First-principles data

V_O with added S near the a-SiO₂/a-InGaZnO₄ interface (model 2), z = 1.7 Å into amorphous SiO₂, with z = 0 at interface 1
functional: r2SCAN
remark: one site in one model; a nearby site is lower; a lower state of another sort isn't counted; includes a wider rearrangement of the stack; not checked against measurements
sulfur binding energy (positive when bound, relative to the free atom) for a charge-conserving reaction at q = +1: 4.53 eV

defect complex of an oxygen vacancy and an added sulfur atom near the a-Al₂O₃/a-InGaZnO₄ heterointerface, z = 0.6 Å into amorphous Al₂O₃, with z = 0 at interface 1
functional: r2SCAN
remark: one site in one model; a lower structure may be missing; not checked against measurements
binding energy of S relative to a free S atom (positive if bound), Fermi level at the CBM of amorphous InGaZnO₄: 1.81 eV